Computed values

Compound & Symmetry & Method & Remark & Onset of direct absorption at 1 per μm [eV] & Calculated onset above band gap [eV] & Onset of direct absorption at 10 per μm [eV] & Direct absorption at 589 nm [per μm] & Efficiency of an ideal solar cell 0.5 μm thick by direct absorption [%] \\
\hline
Bi2TmK3S6 & C2/m, No. 12 & r²SCAN+rVV10 shifted to the HSE06 gap & 4f levels left out & 3.30 & 0.51 & 3.38 & 0.00 & 2.2 \\